Computed values

Calculations on Li2BeCl4 (R-3) with r2SCAN yield a density ρ of 1.72 g/cm^3, a formation energy with respect to competing phases of 24 meV per atom and a cohesive energy (E_coh) of 3.61 eV per atom.

As measured, TeSeO4 (Cc) has a density of 4.927 g/cm³ (X-ray diffraction). With r2SCAN+rVV10, we obtain for TeSeO4 (P21) a density ρ of 5.31 g/cm^3 and a formation energy with respect to competing phases of 31 meV per atom.

Calculations on CuGa2S3Br (Cm) with r2SCAN yield a density ρ of 4.16 g/cm^3, a formation energy with respect to competing phases of 28 meV per atom and a cohesive energy (E_coh) of 3.59 eV per atom.

With r2SCAN, we obtain for PdMg2B2 (R-3m) a density ρ of 4.77 g/cm^3, a cohesive energy (E_coh) of 4.27 eV per atom and a total DOS at the Fermi energy of 0.265 per eV per atom.

With r2SCAN+rVV10, we obtain for CuTeI (P21/c) a density ρ of 5.87 g/cm^3, a formation energy with respect to competing phases of 16 meV per atom and a cohesive energy (E_coh) of 2.84 eV per atom.

With r2SCAN, we obtain for PdCaSi (P213) a density ρ of 4.53 g/cm^3, a formation energy with respect to competing phases of 44 meV per atom, a cohesive energy (E_coh) of 4.40 eV per atom and a total DOS at the Fermi energy of 0.22 per eV per atom.

When ZrPdSn (F-43m) is measured, the density is 8.32 g/cm³ (AgAsMg type, powder, X-ray density). Calculations on ZrPdSn (F-43m) with r2SCAN yield a density ρ of 8.18 g/cm^3 and a cohesive energy (E_coh) of 5.21 eV per atom.

With r2SCAN, we obtain for Ti2ZnB2 (I41/amd) a density ρ of 5.47 g/cm^3, a formation energy with respect to competing phases of 28 meV per atom, a cohesive energy (E_coh) of 5.40 eV per atom and a total DOS at the Fermi energy of 0.21 per eV per atom.